At the HSE06 hybrid DFT level, a neutral O vacancy (VO) (5-fold site) in orthorhombic cadmium stannate (calculated in a cell of 28 atoms) shows a calculated widest DOS gap near the Fermi level E_F of 0.666 eV and a calculated gap between the highest occupied and lowest unoccupied levels of 0.666 eV.
According to DFT-LDA, a neutral Ti vacancy in Ti2WMoTe8 (P-6m2) (48-atom cell) has a DOS within ~0.4 eV of E_F of 0.363 states/eV per atom.